{"compound": "amorphous silicon nitride with 20 at.% incorporated H (SiN:H, simulated as Si44N62H26)", "system": "one H2 molecule, lowest-energy interstitial site of one cell, centre 2.26 Å from the nearest pristine host atom, shortest nonbonded contact H···H 2.25 Å", "method": "PBE0-D3(BJ) on r2SCAN+rVV10 geometries", "remark": "not checked against measurements; the glass is a bond-switching model", "solution energy (relative to the free gas, negative if bound) [eV]": -0.19}
{"compound": "zinc interstitial in methylated silica glass (SiCOH) with two methyls per three silicon atoms", "system": "charge 0 e, most stable site in each amorphous cell, cell-averaged", "method": "PBEsol on r2SCAN geometries", "remark": "not checked against measurements; the glass is a bond-switching model", "E_sol (ref. bulk Zn) [eV]": 1.55, "dissolution energy with respect to a free Zn atom [eV]": -0.04}
{"compound": "glassy ZrSiO4", "system": "one He atom, site of lowest insertion energy in one supercell, nearest atom of the unperturbed glass 2.86 Å from its center, tightest contact He–O 2.87 Å", "method": "r2SCAN on r2SCAN+rVV10 geometries", "remark": "not checked against measurements; a learned potential made the glass", "solution energy (relative to the free gas, negative if bound) [eV]": 0.01}
{"compound": "titanium silicide TiSi2", "space_group": "Fddd, #70", "system": "Ge substitutional on Ti, chemical-potential range limited by precipitation of the pure elements or by vacancies forming spontaneously, without other compounds as competing phases", "method": "RPBE on r2SCAN geometries", "remark": "not checked against measurements", "dissolution energy of Ge from bulk Ge (Ti-rich) [eV]": 4.49, "dissolution energy of Ge from bulk Ge (Si-rich) [eV]": 2.95}
{"compound": "fluorinated silica glass (SiOF) at 7 at.% F (simulated as Si36F8O68)", "system": "one NH3 molecule, site of lowest insertion energy in one supercell, nearest atom of the unperturbed glass 2.32 Å from its center, tightest contact H–F 2.00 Å", "method": "r2SCAN on r2SCAN+rVV10 geometries", "remark": "not checked against measurements; the glass is a bond-switching model", "solution energy (relative to the free gas, negative if bound) [eV]": -0.39}
{"compound": "Sr dissolved interstitially in amorphous silicon nitride SiN:H with 20% H", "system": "charge 0 e, most stable site in each amorphous cell, cell-averaged", "method": "r2SCAN+rVV10 on r2SCAN geometries", "remark": "not checked against measurements; the glass is a bond-switching model; the guest binds to a flaw of the glass in some cells", "E_sol (ref. bulk Sr) [eV]": -2.78, "dissolution energy with respect to a free Sr atom [eV]": -4.75}
{"compound": "amorphous SiOCN (hydrogen content 11 at.%, cell composition Si40O40N18C10H14)", "system": "one CO molecule, site of lowest insertion energy in one supercell, nearest atom of the unperturbed glass 3.05 Å from its center, tightest contact C–H 2.34 Å", "method": "rev-vdW-DF2 on r2SCAN+rVV10 geometries", "remark": "not checked against measurements; the glass is a bond-switching model; for the intact gas, which may also react with the glass", "solution energy (relative to the free gas, negative if bound) [eV]": -0.37}
{"compound": "titanium nitride Ti2N", "space_group": "P42/mnm, #136", "system": "Ru substitutional on N, chemical-potential range limited by precipitation of the pure elements or by vacancies forming spontaneously, without other compounds as competing phases", "method": "RPBE on r2SCAN geometries", "remark": "not checked against measurements", "dissolution energy of Ru from bulk Ru (Ti-rich) [eV]": 2.84, "dissolution energy of Ru from bulk Ru (N-rich) [eV]": 6.39}
{"compound": "an extra La atom in hydrogenated amorphous silicon nitride (SiN:H) with 20% H", "system": "charge +3, Fermi level at mid-gap, mean over cells' lowest sites", "method": "DD-PBE0 on r2SCAN geometries", "remark": "not checked against measurements; the glass is a bond-switching model; the guest binds to a flaw of the glass in some cells", "dissolution energy with respect to a free La atom [eV]": -4.83}
{"compound": "Ta", "space_group": "Im-3m, #229", "system": "C bound to a monovacancy, relative to the vacancy-free host, C adjacent to 6 Ta, CH4 as C source and H2 as by-product", "method": "RPBE on rescaled r2SCAN geometries", "remark": "not checked against measurements", "heat of solution without zero-point correction [eV]": 2.83, "solution energy with zero-point vibrational energy (ZPVE) evaluated at the r2SCAN level [eV]": 2.30}
{"compound": "extra Zn atom in organosilicate glass (SiCOH) with one methyl group to three Si", "system": "charge 0 e, most stable site in each amorphous cell, cell-averaged", "method": "r2SCAN+rVV10 on r2SCAN geometries", "remark": "not checked against measurements; the glass is a bond-switching model", "E_sol (ref. bulk Zn) [eV]": 1.41, "dissolution energy with respect to a free Zn atom [eV]": -0.27}
{"compound": "tungsten carbide W2C", "space_group": "P-31m, #162", "system": "Ni in an interstitial position", "method": "RPBE on r2SCAN geometries", "remark": "not checked against measurements", "dissolution energy of Ni, referenced to bulk Ni [eV]": 2.45}
{"compound": "W", "space_group": "Im-3m, #229", "system": "C in an interstitial position, ground-state site, C–W coordination number 6, carbon uptake from CH4 with H2 evolution", "method": "r²SCAN", "remark": "this method missed its lab check on heats of solution", "heat of solution without zero-point correction [eV]": 3.37, "heat of solution with zero-point correction [eV]": 2.83}
{"compound": "amorphous SiO2 of ordinary density, built by bond switching", "system": "one H2 molecule, at one cell's lowest site, centred 2.81 Å from the nearest atom of the undisturbed glass, closest contact H to O 2.57 Å", "method": "PBE0-D3(BJ) on r2SCAN+rVV10 geometries", "remark": "not checked against measurements; the glass is a bond-switching model", "solution energy (relative to the free gas, negative if bound) [eV]": -0.14}
{"compound": "palladium silicide Pd2Si", "space_group": "P-62m, #189", "system": "N in an interstitial position, N absorbed from N2 gas into its preferred site, coordinated to 2 Si", "method": "r2SCAN+rVV10 on rescaled r2SCAN geometries", "remark": "not checked against measurements", "heat of solution without zero-point correction [eV]": 1.87, "solution energy with zero-point vibrational energy (ZPVE) evaluated at the r2SCAN level [eV]": 1.86}
{"compound": "Mo atom inserted into amorphous SiO2", "system": "net charge +2, Fermi energy at midgap, cell average over ground-state sites", "method": "r²SCAN", "remark": "not checked against measurements; a learned potential made the glass", "E_sol (ref. bulk Mo) [eV]": 5.08, "dissolution energy with respect to a free Mo atom [eV]": -0.54}
{"compound": "hydrogenated amorphous silicon, with 10% H (modelled as H12Si108)", "system": "one triplet O2 molecule, at one cell's lowest site, centred 2.8 Å from the nearest atom of the undisturbed glass, closest contact O to Si 2.49 Å", "method": "PBE0-D3(BJ) on r2SCAN+rVV10 geometries", "remark": "not checked against measurements; a learned potential made the glass; the search can miss sites where the gas takes an electron or reacts; for the intact gas, which may also react with the glass; the gas is partly an ion, which semilocal DFT favours; some of the gas's spin passes to the glass", "solution energy (relative to the free gas, negative if bound) [eV]": 0.42}
{"compound": "hydrogenated amorphous silicon carbonitride (SiCN:H) with 21% H (modelled as Si46N32C26H28)", "system": "one H2O molecule, at one cell's lowest site, centred 2.06 Å from the nearest atom of the undisturbed glass, closest contact H to N 1.80 Å", "method": "rev-vdW-DF2 on r2SCAN+rVV10 geometries", "remark": "not checked against measurements; the glass is a bond-switching model; for the intact gas, which may also react with the glass", "solution energy (relative to the free gas, negative if bound) [eV]": -0.84}
{"compound": "MoSi2", "space_group": "I4/mmm", "system": "Ag on Si's site", "method": "optB86b-vdW on r2SCAN geometries", "remark": "not checked against measurements; may not be converged with the cell's size", "E_sol(Ag), μ_Ag = E_bulk(Ag), μ_Si = E_bulk(Si) [eV]": 2.68}
{"compound": "Ni3Al intermetallic", "space_group": "Pm-3m, #221", "system": "oxygen trapped by the nickel vacancy, Ni vacancy creation plus O insertion beside 4 Ni, chemical potentials set by O2 gas and pure nickel", "method": "PBEsol on rescaled r2SCAN geometries", "remark": "not checked against measurements; run without spin, though r2SCAN would give the crystal moments", "heat of solution without zero-point correction [eV]": -0.01, "solution energy with zero-point vibrational energy (ZPVE) evaluated at the r2SCAN level [eV]": 0.01}
{"compound": "Li atom inserted into amorphous Ti42C17N41", "system": "starting positions at the largest voids, after relaxation, mean over sites", "method": "PBEsol on r2SCAN geometries", "remark": "not checked against measurements; a learned potential made the glass", "E_sol (ref. bulk Li) [eV]": -1.26}
{"compound": "RuAl intermetallic", "space_group": "Pm-3m, #221", "system": "Sn substitutional on Al, chemical-potential range limited by precipitation of the pure elements or by vacancies forming spontaneously, without other compounds as competing phases", "method": "PBEsol on r2SCAN geometries", "remark": "not checked against measurements", "dissolution energy of Sn from bulk Sn (Ru-rich) [eV]": -0.10, "dissolution energy of Sn from bulk Sn (Al-rich) [eV]": 1.15}
{"compound": "glassy HfO2", "system": "one Ne atom, site of lowest insertion energy in one supercell, nearest atom of the unperturbed glass 1.71 Å from its center, tightest contact Ne–O 2.43 Å", "method": "rev-vdW-DF2 on r2SCAN+rVV10 geometries", "remark": "not checked against measurements; a learned potential made the glass; bonds of the glass change", "solution energy (relative to the free gas, negative if bound) [eV]": 1.21}
{"compound": "OH-containing amorphous SiO2 (OH/Si molar ratio 1/6, cell composition Si36O75H6)", "system": "one Xe atom, site of lowest insertion energy in one supercell, nearest atom of the unperturbed glass 3.43 Å from its center, tightest contact Xe–O 3.50 Å", "method": "PBE0-D3(BJ) on r2SCAN+rVV10 geometries", "remark": "not checked against measurements; the glass is a bond-switching model", "solution energy (relative to the free gas, negative if bound) [eV]": -0.46}